Within MACE-MPA-0 (machine-learned potential), Co2Pd3Si10 in I4/mmm (+1.6% biaxial strain in the (001) plane) is found to have an energy relative to the unstrained cell of 2.356 meV/atom and a mean in-plane stress, positive in tension of 1.634 GPa.

PbSi3C4 in P3m1 was studied in PET-OMat-S (machine-learned potential), where its volume equals 12 Å³ per atom.

Experimentally, HfO2 (monoclinic, P21/c) has a highest zone-centre phonon of 774 cm⁻¹ (highest Raman-active mode, Raman spectroscopy). anatase hafnia was studied in SevenNet-0 (machine-learned potential) (remark: without LO-TO splitting), where its highest zone-center phonon equals 604 cm⁻¹.

Within GGA-PBEsol, CuZnAs in No. 216 is found to have a bulk modulus of 91 GPa.

CsCl-type TiFe was studied in r²SCAN (remark: without LO-TO splitting), where its highest zone-center phonon equals 260 cm⁻¹.

Cd2Hg2STe3 in Pm (-2.4% biaxial strain in the (100) plane) was studied in PBE+D3(BJ), where its energy relative to the unstrained cell equals 4.450 meV/atom and its mean in-plane stress, positive in tension equals -0.895 GPa.

Sr2ZrSnO6 in No. 87 was studied in GGA-PBE (remark: doubtful), where its hole mass (harmonic mean over directions) equals 2.380 m_e.

ordered Zr0.5Ti0.5O2 in No. 119 ((001) biaxial strain, ε∥ = +2%, ε⊥ = 0) was studied in DFT-LDA (remark: doubtful), where its hole mass (harmonic mean over directions) equals 2.507 m_e.